Calculated properties

## (1 1 0)-oriented Ti$_3$FeIr$_2$ surface (P4/mmm), 6.2 Å thick
DFT (PBEsol) results
density of states within about 0.2 eV of the Fermi level: 0.778 states/eV per atom
spin polarisation near the Fermi level: -7.29 %
largest spin moment on one atom: 1.514 μB

## IrPt$_3$ (P4/nmm)
optB88-vdW results
density of states within about 0.2 eV of the Fermi level: 1.431 states/eV per atom